DFT results

When CdH10C8O12 [P-1, triclinic] is calculated with r²SCAN+rVV10, the interlayer binding energy without relaxation of the isolated layer is 40.1 meV/Å^2, the interlayer distance in the bulk crystal is 3.01 Å and the shortest interatomic distance between layers is 1.68 Å.